According to GAM, Pb substituting for Ga (site 1 of 5) in In3Ga5Sb8 (space group P3m1) (1 in 15) (remark: doubtful) has a substitution energy of 0.75 eV.

At the r2SCAN+D3(BJ)-ATM level, Cl substituting for O (Cl_O) (site 1 of 4) in alpha-As2Cu2O7 (substituted fraction x = 1/28) (remark: not the ground state; doubtful: it includes the strain energy of another functional's geometry) shows a substitution energy of 2.62 eV.

At the PET-OMat-S (machine-learned potential) level, P substituting for N (P_N) in Ge3NZr5 (space group P6_3/mcm) (substituted fraction x = 1/4) shows a substitution energy of 1.33 eV.

According to BEEF-vdW, Cd substituting for Zn (Cd_Zn) (site 3 of 3) in Pd4Sr2Zn5 (space group Fmmm) (substituted fraction x = 1/15) (remark: doubtful: it includes the strain energy of another functional's geometry) has a substitution energy of 0.41 eV.

According to optPBE-vdW, Fe substituting for Nb (Fe_Nb) in AlB2-type B2Nb (space group P6/mmm) (substituted fraction x = 1/8) (remark: doubtful: this method may have relaxed the cell to another structure than the given one) has a substitution energy of 2.09 eV.

According to PET-OMAD-S (machine-learned potential), N substituting for P in Sc6P2Te3S (space group P-1) (1 in 6) has a substitution energy of 0.38 eV.

At the DFT (PBEsol) level, As substituting for N (As_N) (site 1 of 3) in Mg2N4SiTi (space group Pmn2_1) (substituted fraction x = 1/16) shows a substitution energy of 4.03 eV.

At the r2SCAN-L level, Si substituting for As (Si_As) in As2Pd4Sc (space group P4_2/mnm) (substituted fraction x = 1/8) (remark: doubtful: it includes the strain energy of another functional's geometry) shows a substitution energy of -0.53 eV.

At the BEEF-vdW level, Al substituting for Hg (Al_Hg) (next to 2 Se and 2 Te) in Hg3MgSe2Te2 (space group Pmm2) (substituted fraction x = 1/12) (remark: doubtful: it includes the strain energy of another functional's geometry) shows a substitution energy of -0.99 eV.

At the DFT (PBEsol) level, Cu substituting for Zn in chalcopyrite ZnSnP2 (space group I-42d) (1 in 8) shows a substitution energy of 0.75 eV.

According to TM, Pb substituting for Ga (Pb_Ga) in Co2GaZr5 (space group I4/mcm) (substituted fraction x = 1/4) (remark: doubtful: it includes the strain energy of another functional's geometry) has a substitution energy of 0.77 eV.

At the DFT (PBEsol) level, Ta substituting for Ca (16-fold site) in Ca3Pt2Ga9 (space group C2/m) (1 in 6) shows a substitution energy of 3.11 eV.

According to DFT (PBEsol), Ag substituting for Mg (Ag_Mg) (site 3 of 3) in Ba2GeMg4Sn3 (space group C222) (substituted fraction x = 1/12) has a substitution energy of 0.29 eV.

At the r2SCAN meta-GGA level, Sn substituting for In (Sn_In) in Bi5InLa2 (space group Cmmm) (substituted fraction x = 1/4) shows a substitution energy of 0.12 eV.

According to r2SCAN-L, Pt substituting for Nb (Pt_Nb) in 2H-NbSe2 (substituted fraction x = 1/8) (remark: doubtful: it includes the strain energy of another functional's geometry) has a substitution energy of 2.04 eV.

At the OFR2 level, Ga substituting for Al (14-fold site) in PtNi2Al3 (space group P4/mmm) (1 in 12) (remark: doubtful: it includes the strain energy of another functional's geometry) shows a substitution energy of 0.60 eV.

At the PBEsol+D3(BJ) level, P substituting for N (P_N) in Ba2HN (space group R3m) (substituted fraction x = 1/7) (remark: doubtful: it includes the strain energy of another functional's geometry) shows a substitution energy of -0.03 eV.

According to r2SCAN+SOC, Ta substituting for Zr (Ta_Zr) in Au6MgZr (space group C2/m) (substituted fraction x = 1/4) (remark: doubtful: it includes the strain energy of another functional's geometry) has a substitution energy of 2.01 eV.

According to PET-OMat-S (machine-learned potential), Ag substituting for Zn in Rh2ZnSn4 (space group R-3m) (1 in 4) has a substitution energy of 0.31 eV.

According to HSE06 hybrid DFT, Cl substituting for Te (Cl_Te) (site 1 of 4) in Mo3Te8Ti (space group Cm) (substituted fraction x = 1/16) (remark: doubtful: it includes the strain energy of another functional's geometry) has a substitution energy of -1.41 eV.

At the TM level, Ir substituting for Ti (Ir_Ti) in antiferrodistortive O3SrTi (substituted fraction x = 1/8) (remark: doubtful: it includes the strain energy of another functional's geometry) shows a substitution energy of 7.85 eV.

At the r2SCAN+SOC level, Ti substituting for Sc (Ti_Sc) in La3ScZn4 (space group P4/mmm) (substituted fraction x = 1/4) shows a substitution energy of 0.58 eV.

According to HSE06 hybrid DFT, Be substituting for In in φ-AgIn2 (space group I4/mcm) (1 in 16) has a substitution energy of 1.47 eV.

At the PET-OMat-S (machine-learned potential) level, Cd substituting for Mg (Cd_Mg) in BMg2Pt6 (space group Fm-3m) (substituted fraction x = 1/8) shows a substitution energy of 1.51 eV.

At the HSE06 hybrid DFT level, Te substituting for As in In3AlN3As (space group Pm) (1 in 4) shows a substitution energy of 0.62 eV.

According to r2SCAN meta-GGA, Ni substituting for Pd (Ni_Pd) (site 3 of 4) in CaMg2Pd9 (space group P4/mmm) (substituted fraction x = 1/18) has a substitution energy of 0.48 eV.

According to r2SCAN meta-GGA, Sb substituting for Te (Sb_Te) (site 2 of 3) in SiSnTe3 (space group P-1) (substituted fraction x = 1/18) (remark: doubtful) has a substitution energy of 1.17 eV.

According to HSE06 hybrid DFT, Au substituting for Al (Au_Al) in sapphire (Al2O3) (substituted fraction x = 1/16) (remark: doubtful: it includes the strain energy of another functional's geometry) has a substitution energy of 11.07 eV.

At the PET-OMat-S (machine-learned potential) level, Mo substituting for Ti (Mo_Ti) in G-phase Al16Co7Ti6 (substituted fraction x = 1/6) shows a substitution energy of 0.66 eV.

At the HSE06 hybrid DFT level, Zn substituting for Mg (Zn_Mg) (next to 4 Pt and 4 Rh) in Mg3Pt2Rh (space group P-3m1) (substituted fraction x = 1/24) shows a substitution energy of 0.34 eV.

According to DFT (PBEsol), Ag substituting for Ir in IrGe4 (space group P3121) (1 in 6) has a substitution energy of 2.25 eV.

At the DFT-LDA level, Ta substituting for Ir in IrMoO5 (space group Amm2) (1 in 4) (remark: doubtful: it includes the strain energy of another functional's geometry) shows a substitution energy of -7.68 eV.